Relaxed structures from a DFT study of Ni on Mo's site at the ⟨100⟩ edge dislocation in Mo (Im-3m)

They can include metastable forms and reference structures, such as a clean host or a free molecule. Learned potentials proposed many of the starting structures, and made any amorphous part.

The defect in the dipole's cell (Mo587Ni), relaxed in PBEsol with the first 380 atoms held:
588
Lattice="33.1361 0 0 0.0801 30.9729 2.2131 0 0 8.8525" pbc="T T T"
Mo 2.434 0.115 2.214
Mo 15.677 0.063 2.215
Mo 5.752 0.269 2.214
Mo 12.323 0.321 2.215
Mo 9.05 0.395 2.215
Mo 17.471 2.063 2.214
Mo 3.99 2.324 2.214
Mo 14.122 2.3 2.215
Mo 7.349 2.524 2.214
Mo 10.694 2.629 2.215
Mo 15.973 4.303 2.215
Mo 5.458 4.538 2.214
Mo 12.685 4.525 2.216
Mo 8.857 4.796 2.215
Mo 11.289 6.626 2.218
Mo 14.548 6.554 2.215
Mo 6.757 6.777 2.215
Mo 13.34 8.846 2.216
Mo 7.712 9.121 2.216
Mo 10.466 9.086 2.216
Mo 14.979 11.032 2.215
Mo 12.019 11.245 2.215
Mo 6.087 11.284 2.215
Mo 9.059 11.44 2.216
Mo 16.539 13.212 2.215
Mo 13.554 13.409 2.215
Mo 4.524 13.46 2.214
Mo 7.526 13.598 2.215
Mo 10.556 13.59 2.215
Mo 18.055 15.391 2.215
Mo 2.993 15.645 2.214
Mo 15.066 15.583 2.214
Mo 6.005 15.781 2.215
Mo 9.036 15.83 2.215
Mo 12.066 15.757 2.214
Mo 19.566 17.566 2.213
Mo 1.456 17.835 2.215
Mo 16.581 17.763 2.214
Mo 13.58 17.935 2.214
Mo 4.477 17.969 2.215
Mo 10.555 18.044 2.214
Mo 7.514 18.054 2.215
Mo 24.062 19.534 2.213
Mo 21.101 19.73 2.213
Mo 27.034 19.691 2.214
Mo 18.141 19.942 2.214
Mo 30.007 19.87 2.215
Mo 33.016 20.023 2.215
Mo 15.141 20.119 2.214
Mo 2.918 20.157 2.215
Mo 12.102 20.246 2.214
Mo 5.977 20.26 2.215
Mo 9.043 20.297 2.214
Mo 22.655 21.888 2.212
Mo 25.409 21.853 2.213
Mo 28.334 22.049 2.214
Mo 19.781 22.128 2.212
Mo 31.36 22.201 2.214
Mo 1.3 22.333 2.214
Mo 16.776 22.287 2.213
Mo 4.4 22.446 2.214
Mo 13.705 22.431 2.213
Mo 7.506 22.517 2.214
Mo 10.61 22.515 2.213
Mo 26.363 24.197 2.214
Mo 21.832 24.349 2.211
Mo 18.573 24.421 2.213
Mo 29.548 24.352 2.214
Mo 32.73 24.48 2.214
Mo 2.761 24.602 2.214
Mo 15.397 24.58 2.213
Mo 5.925 24.702 2.214
Mo 9.081 24.747 2.214
Mo 12.236 24.702 2.214
Mo 24.264 26.178 2.214
Mo 20.435 26.449 2.213
Mo 27.663 26.436 2.214
Mo 30.955 26.588 2.214
Mo 1.064 26.721 2.214
Mo 17.148 26.671 2.214
Mo 4.29 26.847 2.214
Mo 13.915 26.841 2.214
Mo 7.504 26.938 2.214
Mo 10.705 26.945 2.214
Mo 22.427 28.345 2.214
Mo 25.771 28.451 2.214
Mo 29.13 28.65 2.214
Mo 18.998 28.674 2.214
Mo 32.45 28.802 2.214
Mo 2.599 28.945 2.214
Mo 15.65 28.911 2.214
Mo 5.874 29.08 2.214
Mo 12.366 29.101 2.214
Mo 9.124 29.161 2.214
Mo 20.797 30.653 2.214
Mo 17.444 30.911 2.214
Mo 4.091 0.192 4.427
Mo 13.983 0.196 4.428
Mo 7.407 0.346 4.428
Mo 10.68 0.395 4.428
Mo 15.801 2.174 4.428
Mo 5.661 2.414 4.427
Mo 12.339 2.514 4.428
Mo 9 2.595 4.428
Mo 14.342 4.405 4.428
Mo 7.144 4.661 4.428
Mo 10.455 4.899 4.429
Mo 16.128 6.475 4.428
Mo 12.932 6.615 4.43
Mo 5.148 6.69 4.428
Mo 8.415 6.878 4.427
Mo 14.824 8.769 4.429
Mo 11.86 8.926 4.429
Mo 6.259 9.002 4.428
Mo 9.098 9.301 4.43
Mo 16.474 10.94 4.428
Mo 13.495 11.123 4.428
Mo 4.602 11.191 4.428
Mo 7.555 11.398 4.428
Mo 10.557 11.389 4.429
Mo 15.046 13.31 4.428
Mo 6.022 13.54 4.428
Mo 12.062 13.508 4.428
Mo 9.043 13.622 4.428
Mo 16.56 15.487 4.427
Mo 4.498 15.715 4.428
Mo 13.567 15.676 4.427
Mo 7.518 15.821 4.428
Mo 10.553 15.811 4.428
Mo 21.059 17.467 4.427
Mo 18.075 17.664 4.427
Mo 33.089 17.759 4.428
Mo 2.965 17.906 4.428
Mo 15.084 17.856 4.427
Mo 5.994 18.022 4.428
Mo 12.071 18.002 4.427
Mo 9.035 18.062 4.428
Mo 22.563 19.585 4.426
Mo 25.565 19.577 4.427
Mo 28.519 19.783 4.427
Mo 19.626 19.851 4.427
Mo 31.508 19.949 4.428
Mo 16.647 20.034 4.427
Mo 1.396 20.094 4.428
Mo 4.446 20.214 4.428
Mo 13.624 20.189 4.427
Mo 7.51 20.289 4.427
Mo 10.575 20.283 4.427
Mo 24.022 21.673 4.425
Mo 21.261 22.048 4.425
Mo 26.861 21.973 4.427
Mo 29.839 22.131 4.427
Mo 18.297 22.206 4.426
Mo 32.895 22.269 4.428
Mo 2.85 22.392 4.428
Mo 15.249 22.365 4.427
Mo 5.954 22.488 4.427
Mo 9.06 22.527 4.427
Mo 12.161 22.481 4.427
Mo 24.705 24.096 4.428
Mo 27.972 24.284 4.427
Mo 20.189 24.36 4.425
Mo 31.15 24.417 4.427
Mo 1.182 24.542 4.427
Mo 16.993 24.499 4.427
Mo 13.82 24.648 4.426
Mo 4.346 24.657 4.427
Mo 7.506 24.734 4.427
Mo 10.661 24.736 4.427
Mo 22.665 26.076 4.426
Mo 25.977 26.314 4.427
Mo 29.329 26.518 4.427
Mo 18.779 26.569 4.427
Mo 32.583 26.655 4.427
Mo 2.68 26.786 4.427
Mo 15.537 26.76 4.427
Mo 5.898 26.898 4.427
Mo 12.31 26.905 4.427
Mo 9.107 26.956 4.427
Mo 24.12 28.38 4.427
Mo 20.781 28.46 4.426
Mo 27.459 28.56 4.428
Mo 30.798 28.727 4.428
Mo 17.319 28.801 4.427
Mo 0.96 28.874 4.427
Mo 4.24 29.016 4.427
Mo 14.005 29.014 4.428
Mo 7.503 29.132 4.427
Mo 10.745 29.151 4.428
Mo 19.138 30.778 4.427
Mo 2.434 0.115 6.641
Mo 15.677 0.063 6.641
Mo 5.753 0.269 6.64
Mo 12.323 0.321 6.641
Mo 9.05 0.395 6.641
Mo 17.471 2.063 6.641
Mo 3.99 2.324 6.64
Mo 14.122 2.3 6.641
Mo 7.349 2.524 6.641
Mo 10.694 2.629 6.641
Mo 15.973 4.303 6.641
Mo 5.458 4.538 6.64
Mo 12.685 4.525 6.642
Mo 8.857 4.797 6.641
Mo 11.289 6.626 6.643
Mo 14.548 6.554 6.642
Mo 6.757 6.777 6.641
Mo 13.34 8.846 6.643
Mo 7.712 9.121 6.642
Mo 10.466 9.086 6.643
Mo 14.979 11.032 6.641
Mo 12.019 11.245 6.641
Mo 6.087 11.284 6.641
Mo 9.059 11.44 6.642
Mo 16.539 13.212 6.641
Mo 13.554 13.409 6.641
Mo 4.524 13.46 6.64
Mo 7.526 13.598 6.641
Mo 10.556 13.59 6.641
Mo 18.055 15.391 6.641
Mo 2.993 15.645 6.641
Mo 15.066 15.583 6.64
Mo 6.005 15.781 6.641
Mo 9.036 15.83 6.641
Mo 12.066 15.757 6.641
Mo 19.566 17.566 6.64
Mo 1.456 17.835 6.641
Mo 16.581 17.763 6.64
Mo 13.58 17.935 6.64
Mo 4.477 17.969 6.641
Mo 10.555 18.044 6.64
Mo 7.514 18.054 6.641
Mo 24.062 19.534 6.639
Mo 21.101 19.73 6.64
Mo 27.034 19.691 6.64
Mo 18.141 19.942 6.64
Mo 30.007 19.87 6.641
Mo 33.016 20.023 6.641
Mo 15.141 20.119 6.64
Mo 2.918 20.157 6.641
Mo 12.102 20.246 6.64
Mo 5.977 20.26 6.641
Mo 9.043 20.297 6.64
Mo 22.655 21.888 6.638
Mo 25.409 21.853 6.639
Mo 28.334 22.049 6.641
Mo 19.781 22.128 6.638
Mo 31.36 22.201 6.641
Mo 1.3 22.333 6.641
Mo 16.776 22.287 6.639
Mo 4.4 22.446 6.641
Mo 13.705 22.431 6.64
Mo 7.506 22.517 6.64
Mo 10.61 22.515 6.64
Mo 26.363 24.197 6.64
Mo 21.832 24.348 6.638
Mo 18.573 24.421 6.639
Mo 29.548 24.352 6.64
Mo 32.73 24.48 6.64
Mo 2.761 24.602 6.641
Mo 15.397 24.58 6.64
Mo 5.925 24.702 6.64
Mo 9.081 24.747 6.64
Mo 12.236 24.702 6.64
Mo 24.264 26.178 6.64
Mo 20.435 26.449 6.639
Mo 27.662 26.436 6.641
Mo 30.955 26.588 6.64
Mo 1.064 26.721 6.64
Mo 17.148 26.671 6.64
Mo 4.29 26.847 6.64
Mo 13.915 26.841 6.64
Mo 7.504 26.938 6.64
Mo 10.705 26.945 6.64
Mo 22.427 28.345 6.64
Mo 25.771 28.451 6.64
Mo 29.13 28.65 6.641
Mo 18.998 28.674 6.64
Mo 32.45 28.802 6.641
Mo 2.599 28.945 6.64
Mo 15.65 28.911 6.64
Mo 5.874 29.08 6.64
Mo 12.366 29.101 6.641
Mo 9.124 29.161 6.64
Mo 20.797 30.653 6.64
Mo 17.444 30.911 6.64
Mo 4.091 0.192 8.854
Mo 13.983 0.196 8.854
Mo 7.407 0.346 8.854
Mo 10.68 0.395 8.855
Mo 15.801 2.174 8.855
Mo 5.661 2.414 8.854
Mo 12.339 2.514 8.855
Mo 9 2.595 8.855
Mo 14.341 4.405 8.855
Mo 7.144 4.661 8.855
Mo 10.456 4.897 8.856
Mo 16.128 6.475 8.855
Mo 12.932 6.615 8.857
Mo 5.148 6.69 8.855
Mo 8.415 6.878 8.854
Mo 14.824 8.769 8.856
Mo 11.86 8.926 8.856
Mo 6.259 9.002 8.855
Mo 9.098 9.301 8.856
Mo 16.474 10.94 8.855
Mo 13.495 11.123 8.855
Mo 4.602 11.192 8.854
Mo 7.555 11.398 8.854
Mo 10.557 11.389 8.855
Mo 15.046 13.31 8.855
Mo 6.022 13.54 8.855
Mo 12.062 13.508 8.855
Mo 9.043 13.622 8.855
Mo 16.56 15.487 8.854
Mo 4.498 15.715 8.855
Mo 13.567 15.676 8.854
Mo 7.518 15.821 8.855
Mo 10.553 15.811 8.854
Mo 21.059 17.467 8.853
Mo 18.075 17.664 8.854
Mo 33.089 17.759 8.855
Mo 2.965 17.906 8.854
Mo 15.084 17.856 8.854
Mo 5.994 18.022 8.855
Mo 12.071 18.002 8.854
Mo 9.035 18.062 8.854
Mo 22.563 19.585 8.853
Mo 25.565 19.577 8.854
Mo 28.519 19.783 8.854
Mo 19.626 19.851 8.853
Mo 31.508 19.949 8.854
Mo 16.647 20.034 8.854
Mo 1.396 20.094 8.855
Mo 4.446 20.214 8.854
Mo 13.624 20.189 8.854
Mo 7.51 20.289 8.854
Mo 10.575 20.283 8.854
Mo 24.022 21.673 8.852
Mo 21.261 22.048 8.852
Mo 26.862 21.973 8.853
Mo 29.839 22.131 8.854
Mo 18.297 22.206 8.853
Mo 32.895 22.269 8.854
Mo 2.85 22.392 8.854
Mo 15.249 22.365 8.853
Mo 5.954 22.488 8.854
Mo 9.06 22.527 8.854
Mo 12.161 22.481 8.854
Mo 24.705 24.096 8.854
Mo 27.972 24.284 8.854
Mo 20.189 24.36 8.852
Mo 31.15 24.417 8.854
Mo 1.182 24.542 8.854
Mo 16.992 24.499 8.854
Mo 13.82 24.648 8.853
Mo 4.346 24.657 8.854
Mo 7.506 24.734 8.854
Mo 10.661 24.736 8.853
Mo 22.666 26.076 8.853
Mo 25.977 26.314 8.854
Mo 29.329 26.518 8.854
Mo 18.779 26.569 8.853
Mo 32.583 26.655 8.854
Mo 2.68 26.786 8.854
Mo 15.537 26.76 8.854
Mo 5.898 26.898 8.854
Mo 12.31 26.905 8.854
Mo 9.107 26.956 8.854
Mo 24.121 28.38 8.854
Mo 20.781 28.46 8.853
Mo 27.459 28.56 8.855
Mo 30.798 28.727 8.854
Mo 17.319 28.801 8.854
Mo 0.96 28.874 8.854
Mo 4.24 29.016 8.854
Mo 14.005 29.014 8.854
Mo 7.503 29.132 8.854
Mo 10.745 29.151 8.854
Mo 19.138 30.778 8.854
Mo 23.998 1.818 2.215
Mo 20.755 1.874 2.215
Mo 27.247 1.901 2.213
Mo 30.52 2.032 2.215
Mo 0.669 2.173 2.214
Mo 22.42 4.034 2.215
Mo 25.619 4.042 2.215
Mo 19.208 4.134 2.216
Mo 28.828 4.133 2.214
Mo 32.051 4.257 2.215
Mo 2.163 4.387 2.215
Mo 24.045 6.233 2.218
Mo 20.889 6.275 2.216
Mo 17.726 6.395 2.215
Mo 30.353 6.377 2.217
Mo 0.386 6.496 2.216
Mo 3.57 6.623 2.215
Mo 19.419 8.543 2.217
Mo 22.518 8.46 2.22
Mo 25.616 8.46 2.203
Mo 28.72 8.528 2.204
Mo 31.813 8.642 2.218
Mo 16.346 8.687 2.216
Mo 1.757 8.773 2.215
Mo 4.786 8.926 2.215
Mo 21.023 10.727 2.217
Mo 24.085 10.674 2.217
Mo 27.143 10.68 2.245
Mo 30.196 10.813 2.216
Mo 0.1 10.949 2.216
Mo 17.982 10.855 2.215
Mo 3.111 11.104 2.214
Mo 22.57 12.926 2.215
Mo 25.61 12.916 2.214
Mo 19.542 13.038 2.215
Mo 28.641 13.001 2.215
Mo 31.66 13.135 2.214
Mo 1.53 13.294 2.214
Mo 24.085 15.141 2.215
Mo 21.055 15.217 2.214
Mo 27.115 15.189 2.212
Mo 30.127 15.327 2.216
Mo 33.128 15.486 2.215
Mo 22.565 17.384 2.213
Mo 25.594 17.374 2.214
Mo 28.596 17.513 2.215
Mo 31.589 17.679 2.215
Mo 24.073 30.583 2.214
Mo 27.368 30.708 2.215
Mo 30.685 30.861 2.214
Mo 27.196 6.314 2.254
Mo 0.776 0.039 4.427
Mo 22.376 1.825 4.428
Mo 25.62 1.849 4.428
Mo 19.115 1.961 4.427
Mo 28.879 1.965 4.428
Mo 32.16 2.101 4.428
Mo 2.322 2.247 4.427
Mo 24.012 4.016 4.428
Mo 20.815 4.07 4.428
Mo 27.222 4.084 4.428
Mo 17.586 4.215 4.428
Mo 30.442 4.187 4.428
Mo 0.533 4.32 4.428
Mo 3.789 4.457 4.427
Mo 22.466 6.241 4.429
Mo 25.612 6.235 4.428
Mo 19.305 6.328 4.429
Mo 28.781 6.309 4.428
Mo 31.932 6.435 4.428
Mo 1.967 6.559 4.427
Mo 20.984 8.494 4.429
Mo 24.127 8.451 4.428
Ni 27.167 8.462 4.426
Mo 17.878 8.609 4.429
Mo 30.205 8.582 4.428
Mo 0.202 8.706 4.428
Mo 3.274 8.845 4.428
Mo 22.554 10.691 4.428
Mo 25.614 10.689 4.428
Mo 19.5 10.784 4.428
Mo 28.67 10.763 4.428
Mo 31.716 10.88 4.427
Mo 1.609 11.023 4.427
Mo 24.086 12.913 4.427
Mo 27.128 12.949 4.428
Mo 21.052 12.971 4.428
Mo 18.038 13.116 4.428
Mo 30.156 13.071 4.428
Mo 33.165 13.214 4.427
Mo 3.026 13.376 4.427
Mo 25.604 15.148 4.427
Mo 22.568 15.163 4.427
Mo 19.553 15.298 4.428
Mo 28.621 15.255 4.427
Mo 31.628 15.407 4.428
Mo 1.492 15.566 4.427
Mo 24.077 17.351 4.427
Mo 27.098 17.432 4.427
Mo 30.092 17.595 4.428
Mo 22.441 30.579 4.427
Mo 25.715 30.63 4.428
Mo 29.028 30.784 4.428
Mo 32.342 30.937 4.427
Mo 23.999 1.818 6.641
Mo 20.755 1.873 6.641
Mo 27.247 1.902 6.643
Mo 30.519 2.033 6.641
Mo 0.669 2.173 6.641
Mo 22.42 4.034 6.642
Mo 25.619 4.042 6.642
Mo 19.209 4.134 6.641
Mo 28.828 4.133 6.642
Mo 32.051 4.258 6.641
Mo 2.163 4.387 6.64
Mo 24.045 6.233 6.64
Mo 20.889 6.275 6.64
Mo 27.196 6.313 6.602
Mo 17.726 6.395 6.642
Mo 30.353 6.378 6.639
Mo 0.386 6.496 6.64
Mo 3.57 6.623 6.641
Mo 19.419 8.543 6.641
Mo 22.518 8.46 6.639
Mo 31.813 8.642 6.637
Mo 16.346 8.687 6.641
Mo 1.757 8.773 6.639
Mo 4.786 8.926 6.64
Mo 21.023 10.727 6.64
Mo 24.085 10.674 6.639
Mo 27.144 10.68 6.61
Mo 30.195 10.814 6.64
Mo 0.099 10.95 6.639
Mo 17.982 10.855 6.642
Mo 3.111 11.104 6.64
Mo 22.57 12.926 6.641
Mo 25.61 12.916 6.641
Mo 19.542 13.038 6.641
Mo 28.641 13.001 6.641
Mo 31.66 13.135 6.641
Mo 1.53 13.294 6.64
Mo 24.085 15.141 6.639
Mo 21.055 15.217 6.641
Mo 27.115 15.19 6.642
Mo 30.127 15.326 6.64
Mo 33.128 15.486 6.641
Mo 22.565 17.383 6.64
Mo 25.594 17.374 6.64
Mo 28.596 17.513 6.641
Mo 31.589 17.679 6.641
Mo 24.071 30.581 6.641
Mo 27.368 30.708 6.641
Mo 30.686 30.859 6.641
Mo 25.616 8.46 6.652
Mo 28.72 8.528 6.653
Mo 0.777 0.038 8.854
Mo 22.376 1.826 8.854
Mo 25.619 1.847 8.854
Mo 19.116 1.962 8.854
Mo 28.879 1.963 8.854
Mo 32.159 2.103 8.854
Mo 2.321 2.248 8.853
Mo 24.017 4.022 8.855
Mo 20.814 4.071 8.854
Mo 27.222 4.104 8.854
Mo 17.585 4.215 8.854
Mo 30.437 4.193 8.854
Mo 0.534 4.321 8.854
Mo 3.79 4.457 8.854
Mo 22.468 6.242 8.855
Mo 25.62 6.245 8.855
Mo 19.305 6.327 8.855
Mo 28.77 6.32 8.855
Mo 31.93 6.436 8.855
Mo 1.966 6.559 8.854
Mo 24.058 8.448 8.855
Mo 20.965 8.493 8.855
Mo 27.167 8.487 8.855
Mo 17.875 8.609 8.855
Mo 30.273 8.583 8.854
Mo 0.221 8.706 8.854
Mo 3.278 8.844 8.854
Mo 22.553 10.688 8.854
Mo 25.615 10.684 8.854
Mo 19.5 10.785 8.855
Mo 28.671 10.758 8.854
Mo 31.718 10.877 8.854
Mo 1.609 11.025 8.854
Mo 24.088 12.909 8.854
Mo 27.127 12.931 8.854
Mo 21.052 12.97 8.854
Mo 18.037 13.118 8.855
Mo 30.153 13.065 8.854
Mo 33.164 13.213 8.854
Mo 3.026 13.378 8.853
Mo 25.604 15.149 8.853
Mo 22.568 15.162 8.854
Mo 19.554 15.298 8.854
Mo 28.621 15.256 8.854
Mo 31.627 15.406 8.854
Mo 1.492 15.566 8.854
Mo 24.078 17.35 8.853
Mo 27.098 17.433 8.853
Mo 30.092 17.594 8.855
Mo 22.441 30.579 8.854
Mo 25.714 30.63 8.853
Mo 29.028 30.784 8.854
Mo 32.342 30.937 8.855

The defect in the perfect supercell (Mo251Ni), relaxed in PBEsol with the first 46 atoms held:
252
Lattice="21.9088 0 0 10.9544 19.9182 0 0 0 8.8525" pbc="T T T"
Mo 10.954 2.213 0
Mo 10.954 6.639 0
Mo 6.26 8.853 0
Mo 9.39 8.853 0
Mo 12.519 8.853 0
Mo 15.649 8.853 0
Mo 20.344 11.066 0
Mo 23.474 11.066 0
Mo 21.909 13.279 0
Mo 21.909 17.705 0
Mo 10.954 0 2.213
Mo 10.954 4.426 2.213
Mo 9.39 6.639 2.213
Mo 12.519 6.639 2.213
Mo 7.825 8.853 2.213
Mo 10.954 8.853 2.213
Mo 14.084 8.853 2.213
Mo 18.779 11.066 2.213
Mo 21.909 11.066 2.213
Mo 25.039 11.066 2.213
Mo 20.344 13.279 2.213
Mo 23.474 13.279 2.213
Mo 21.909 15.492 2.213
Mo 10.954 2.213 4.426
Mo 10.954 6.639 4.426
Mo 6.26 8.853 4.426
Mo 9.39 8.853 4.426
Mo 12.519 8.853 4.426
Mo 15.649 8.853 4.426
Mo 20.344 11.066 4.426
Mo 23.474 11.066 4.426
Mo 21.909 13.279 4.426
Mo 21.909 17.705 4.426
Mo 10.954 0 6.639
Mo 10.954 4.426 6.639
Mo 9.39 6.639 6.639
Mo 12.519 6.639 6.639
Mo 7.825 8.853 6.639
Mo 10.954 8.853 6.639
Mo 14.084 8.853 6.639
Mo 18.779 11.066 6.639
Mo 21.909 11.066 6.639
Mo 25.039 11.066 6.639
Mo 20.344 13.279 6.639
Mo 23.474 13.279 6.639
Mo 21.909 15.492 6.639
Mo 6.241 0.001 0
Mo 9.386 0 0
Mo 15.668 0 0
Mo 18.834 0 0.001
Mo 1.569 2.219 0
Mo 4.69 2.212 -0.001
Mo 7.822 2.212 0
Mo 14.087 2.211 0
Mo 17.22 2.211 0
Mo 20.34 2.218 0
Mo 3.131 4.427 0
Mo 6.257 4.426 0.001
Mo 9.389 4.425 0
Mo 12.52 4.425 0
Mo 15.652 4.426 -0.001
Mo 18.778 4.428 0
Mo 21.909 4.419 -0.001
Mo 4.694 6.64 0
Mo 7.825 6.64 0
Mo 14.084 6.639 -0.001
Mo 17.214 6.639 0
Mo 20.345 6.633 -0.001
Mo 23.471 6.633 0
Mo 18.779 8.852 -0.001
Mo 21.909 8.85 0
Mo 25.039 8.852 0
Mo 7.825 11.068 0
Mo 10.954 11.069 0
Mo 14.084 11.067 0
Mo 17.213 11.067 0
Mo 26.604 11.069 0
Mo 9.392 13.286 0
Mo 12.518 13.286 0
Mo 15.649 13.28 0
Mo 18.779 13.28 0
Mo 25.038 13.28 0
Mo 28.17 13.28 -0.001
Mo 10.954 15.501 0
Mo 14.085 15.491 0
Mo 17.211 15.493 0
Mo 20.343 15.493 -0.001
Mo 23.474 15.493 0
Mo 26.606 15.493 -0.001
Mo 29.733 15.492 0
Mo 12.524 17.702 0
Mo 15.644 17.709 0
Mo 18.777 17.708 0
Mo 25.041 17.707 0
Mo 28.173 17.707 0
Mo 31.294 17.7 0
Mo 1.566 0.002 2.221
Mo 4.689 0.001 2.209
Mo 7.822 0.001 2.212
Mo 14.086 0 2.213
Mo 17.218 0 2.21
Mo 20.34 0 2.224
Mo 3.125 2.21 2.212
Mo 6.256 2.212 2.211
Mo 9.388 2.213 2.213
Mo 12.52 2.213 2.213
Mo 15.652 2.212 2.212
Mo 18.784 2.21 2.212
Mo 21.909 2.173 2.174
Mo 4.691 4.423 2.213
Mo 7.823 4.426 2.213
Mo 14.086 4.426 2.212
Mo 17.218 4.422 2.212
Mo 20.347 4.42 2.214
Mo 23.471 4.421 2.214
Mo 6.26 6.64 2.213
Mo 15.649 6.639 2.213
Mo 18.78 6.636 2.211
Mo 21.908 6.634 2.214
Mo 25.038 6.636 2.212
Mo 17.215 8.853 2.213
Mo 20.344 8.85 2.212
Mo 23.474 8.851 2.212
Mo 26.603 8.854 2.214
Mo 6.26 11.066 2.213
Mo 9.39 11.069 2.213
Mo 12.519 11.069 2.213
Mo 15.648 11.067 2.214
Mo 7.826 13.284 2.212
Mo 10.955 13.286 2.215
Mo 14.084 13.284 2.211
Mo 17.213 13.28 2.213
Mo 26.604 13.28 2.213
Mo 9.392 15.498 2.215
Mo 12.515 15.5 2.215
Mo 15.645 15.497 2.213
Mo 18.777 15.494 2.213
Mo 25.04 15.493 2.212
Mo 28.172 15.497 2.213
Mo 10.953 17.747 2.175
Mo 14.079 17.711 2.211
Mo 17.211 17.707 2.212
Mo 20.342 17.706 2.213
Mo 23.475 17.706 2.213
Mo 26.606 17.707 2.211
Mo 29.738 17.71 2.212
Mo 0 0.001 4.426
Mo 3.133 0.001 4.425
Mo 6.255 0 4.426
Mo 9.388 0 4.426
Mo 12.52 0.001 4.427
Mo 15.653 0.001 4.426
Mo 18.775 0 4.427
Mo 1.561 2.211 4.426
Mo 4.688 2.211 4.426
Mo 7.822 2.213 4.427
Mo 14.087 2.212 4.426
Mo 17.222 2.21 4.426
Mo 20.349 2.21 4.425
Mo 3.127 4.423 4.426
Mo 6.257 4.425 4.426
Mo 9.389 4.426 4.426
Mo 12.52 4.426 4.426
Mo 15.651 4.425 4.426
Mo 18.782 4.423 4.426
Mo 21.909 4.402 4.425
Mo 4.694 6.639 4.426
Mo 7.824 6.639 4.426
Mo 14.085 6.639 4.426
Mo 17.215 6.638 4.426
Mo 20.345 6.635 4.426
Mo 23.473 6.636 4.426
Mo 18.779 8.851 4.426
Mo 21.908 8.851 4.426
Mo 25.038 8.85 4.426
Mo 7.826 11.069 4.426
Mo 10.955 11.068 4.426
Mo 14.083 11.069 4.426
Mo 17.213 11.068 4.426
Mo 26.604 11.068 4.426
Mo 9.391 13.283 4.426
Mo 12.518 13.284 4.427
Mo 15.647 13.282 4.426
Mo 18.778 13.28 4.426
Mo 25.039 13.28 4.426
Mo 28.17 13.281 4.426
Mo 10.954 15.518 4.427
Mo 14.081 15.496 4.426
Mo 17.212 15.494 4.426
Mo 20.343 15.492 4.426
Mo 23.474 15.492 4.426
Mo 26.606 15.494 4.426
Mo 29.736 15.496 4.426
Mo 12.514 17.71 4.427
Mo 15.641 17.709 4.426
Mo 18.776 17.706 4.426
Mo 25.042 17.706 4.425
Mo 28.175 17.709 4.426
Mo 31.302 17.709 4.426
Mo 1.569 0.002 6.628
Mo 4.69 0.001 6.642
Mo 7.822 0.001 6.639
Mo 14.086 0 6.64
Mo 17.219 0 6.643
Mo 20.343 0.001 6.63
Mo 3.125 2.21 6.64
Mo 6.257 2.212 6.641
Mo 9.388 2.213 6.639
Mo 12.521 2.213 6.639
Mo 15.652 2.212 6.64
Mo 18.784 2.209 6.641
Mo 4.692 4.423 6.639
Mo 7.823 4.426 6.64
Mo 14.086 4.425 6.639
Mo 17.218 4.422 6.639
Mo 20.348 4.42 6.637
Mo 23.472 4.422 6.638
Mo 6.259 6.64 6.639
Mo 15.65 6.64 6.639
Mo 18.779 6.636 6.641
Mo 21.908 6.634 6.637
Mo 25.038 6.636 6.641
Mo 20.344 8.85 6.639
Mo 17.214 8.852 6.638
Mo 23.474 8.851 6.64
Mo 26.604 8.854 6.639
Mo 6.261 11.066 6.638
Mo 9.39 11.068 6.64
Mo 12.519 11.069 6.64
Mo 15.648 11.067 6.639
Mo 7.826 13.284 6.64
Mo 10.955 13.285 6.638
Mo 14.083 13.283 6.641
Mo 17.213 13.28 6.639
Mo 26.604 13.28 6.639
Mo 9.392 15.498 6.638
Mo 12.516 15.499 6.638
Mo 15.645 15.497 6.64
Mo 18.777 15.493 6.64
Mo 25.04 15.493 6.639
Mo 28.172 15.497 6.639
Mo 14.079 17.71 6.64
Mo 17.211 17.707 6.64
Mo 20.343 17.706 6.639
Mo 23.475 17.706 6.639
Mo 26.607 17.707 6.641
Mo 29.738 17.71 6.641
Mo 21.91 2.173 6.677
Mo 10.954 17.747 6.678
Mo 3.075 0.001 8.851
Mo 12.523 0 8.852
Ni 10.951 19.914 8.851
